compound  symmetry  system  functional  minimum interatomic distance r_min for Mn-Mn pairs [Å]  d_min(Mn–Mo) [Å]  minimum interatomic distance r_min for Mo-Mo pairs [Å]
Mo  Im-3m  randomly placed Mn atoms on Mo sites, 3.0 per 100 lattice sites, begun with parallel moments  PBEsol  2.72  2.65  2.64